Cd2ZnSe3 [No. 44] / DFT-r2SCAN / net magnetic moment: 0.00 μB per atom
Rb2K2OBr2 [No. 139] / r2SCAN+rVV10 / formation energy: -1.66 eV per atom
Fe11Co5 [No. 123] / DFT-r2SCAN / net magnetic moment: 2.42 μB per atom
MnSn2O6 [No. 136] / DFT-r2SCAN / net magnetic moment: 0.33 μB per atom